First-principles data

Y4FeZn3 [P4/mmm], Ga incorporated on the Zn sublattice (GaZn) (14-fold site), 1 in 12 / HSE06 hybrid DFT (remark: doubtful: the cell isn't fully relaxed) / energy of substitution -0.80 eV
Sr3ScTi2O9 [P-3m1], N incorporated on the O sublattice (NO) (next to 2 Ti), 1 in 18 / HSE06 hybrid DFT (remark: doubtful: the cell isn't fully relaxed) / energy of substitution 4.55 eV
Ti2Ag [I4/mmm], Na substituting for Ti, 1 in 18 / BEEF-vdW (remark: doubtful: it includes the strain energy of another functional's geometry) / energy of substitution 2.01 eV
Ga4AlAsSb4 [R3m], Cd substituting for Al, 1 in 4 / DFT (PBEsol) / energy of substitution 0.70 eV
RbBrCl2 [P63/mmc], Te substituting for Br, 1 in 8 / r2SCAN meta-GGA / energy of substitution 0.86 eV
η2-AlCu, Pd incorporated on the Cu sublattice (PdCu) (site 2 of 3), 1 in 15 / PET-OMat-S (machine-learned potential) / energy of substitution -1.29 eV
strontium carbonate (SrCO3) [Imm2], Si incorporated on the C sublattice (SiC), 1 in 8 / PBEsol+D3(BJ) (remark: doubtful: it includes the strain energy of another functional's geometry) / energy of substitution -1.11 eV
NiIn5 [I4/mcm], Ge incorporated on the In sublattice (GeIn) (10-fold site), 1 in 20 / N12 (remark: doubtful: it includes the strain energy of another functional's geometry) / energy of substitution 0.10 eV
tantalum disulfide (TaS2), As incorporated on the S sublattice (AsS) in a sheet, 1 in 24 / HSE06 hybrid DFT (remark: doubtful: the cells may differ in a second way, such as a distortion that only some of them made, so their differences needn't come from the stated change) / energy of substitution 1.13 eV
Ti2NAs [P63/mmc], Pb substituting for Ti, 1 in 16 / DFT (PBEsol) / energy of substitution 6.94 eV
Pd3In7 [Im-3m], Na substituting for In (7-fold site), 1 in 28 / DFT (PBEsol) / energy of substitution 0.76 eV
Zr4Co7Ge6 [Im-3m], Sb incorporated on the Ge sublattice (SbGe), 1 in 12 / PET-OMat-S (machine-learned potential) / energy of substitution 0.86 eV
Zn3In2Se6 [R3], Br incorporated on the Se sublattice (BrSe) (site 1 of 4), 1 in 18 / HSE06 hybrid DFT (remark: doubtful: it includes the strain energy of another functional's geometry) / energy of substitution 1.30 eV
Ga6PAs3Sb2 [C2], Cd incorporated on the Ga sublattice (CdGa) (next to 2 As, 1 P and 1 Sb), 1 in 24 / r2SCAN+SOC (remark: doubtful: it includes the strain energy of another functional's geometry) / energy of substitution 0.88 eV
ZnInGeN3 [P2_1], Si incorporated on the Ge sublattice (SiGe), 1 in 6 / r2SCAN meta-GGA / energy of substitution -2.38 eV
β-tungsten monoboride [Cmcm], Mo incorporated on the W sublattice (MoW), 1 in 14 / mBEEF (remark: doubtful: it includes the strain energy of another functional's geometry) / energy of substitution -0.37 eV
BaSr2Pd [Cmcm], Na incorporated on the Sr sublattice (NaSr), 1 in 12 / PET-OMat-S (machine-learned potential) / energy of substitution 0.29 eV
TaNb2Fe8Al [P3m1], Co incorporated on the Fe sublattice (CoFe) (site 2 of 4), 1 in 24 / r2SCAN+rVV10 / energy of substitution -0.14 eV
Mg4Pd3In [P4/mmm], Ag incorporated on the Mg sublattice (AgMg), 1 in 16 / DFT-LDA (remark: doubtful: it includes the strain energy of another functional's geometry) / energy of substitution 0.69 eV
MgVO3 [Cmcm], Bi incorporated on the vanadium sublattice (Bi_V), 1 in 8 / r2SCAN meta-GGA / energy of substitution 5.21 eV
Mg6Rh2Pd [P-3m1], Sn incorporated on the Mg sublattice (SnMg) (next to 3 Mg, 1 Pd and 3 Rh), 1 in 24 / r2SCAN+D3(BJ) / energy of substitution -0.30 eV
mitrofanovite Pt3Te4 [R-3m], Se substituting for Te (site 1 of 2), 1 in 16 / r2SCAN+D3(BJ)-ATM / energy of substitution 0.10 eV
KHgC2N2I [Cmcm], In substituting for Hg, 1 in 6 / MACE-MPA-0 (machine-learned potential) / energy of substitution -0.17 eV
Ge7S3Se2Te2 [P1], I incorporated on the Te sublattice (ITe) (site 2 of 2), 1 in 4 / vdW-DF3-opt2 (remark: doubtful: it includes the strain energy of another functional's geometry) / energy of substitution 0.39 eV